According to HSE06, a (110)-oriented In2AsBi surface (I-42d, tetragonal) (4.6-Å-thick slab) has a theoretical band gap of 1.7 eV.
According to HISS, the neutral point defect Ti_i in TiPt5P (P4/mmm, tetragonal) (supercell of 28 atoms) has a density of states within about 0.4 eV of the Fermi level of 0.542 states/eV per atom.
According to HSE06+D3(BJ), a sheet of SnTeS4 (Pmn21) (3 layers) has an electron affinity of 4.9 eV.
According to HSE06, BaCaPdAg (C2) has a volume of 30 Å³ per atom.
According to HSE06, a (110)-oriented YTi2Rh3 surface (P4/mmm, tetragonal) (8.7-Å-thick slab) (remark: doubtful: it includes the strain energy of another functional's geometry) has a surface energy of 1.7 J/m².
At the MACE-MPA-0 (machine-learned potential) level, Tl2HgSnTe4 (I-42m) shows a formation energy of -0.3 eV per atom.
According to HSE06, a (001)-oriented MoSi2O6 surface (C2/c, monoclinic) (7.3-Å-thick slab) has a surface energy of 1.9 J/m².
According to PET-MAD-S 1.6 (machine-learned potential), CsAcS2 (R3m, rhombohedral) has an elastic constant C44 of 14.70 GPa, a Poisson's ratio (Hill average) of 0.271, a longitudinal speed of sound in a polycrystal of 3.471 km/s, a transverse speed of sound in a polycrystal of 1.945 km/s and an elastic Debye temperature of 197.5 K.
At the HSE06 level, a sheet of CrSeI (P21/m) (2 layers) shows an electron effective mass of 0.44 electron masses.
According to r2SCAN, Zr15SnNb4C8N12 (Cm, monoclinic) has a density of states within about 0.4 eV of the Fermi level of 0.251 states/eV per atom.
According to HSE06, the neutral point defect Ni_i in Ir3PtNi4Si8 (Pm, monoclinic) (32-atom supercell, referenced to the pure elements) (remark: doubtful: it includes the strain energy of another functional's geometry) has a formation energy of 0.1 eV.
According to HSE06, MgVO3 (Cmcm, orthorhombic) (remark: doubtful) has a theoretical widest gap near the Fermi level of 4.030 eV.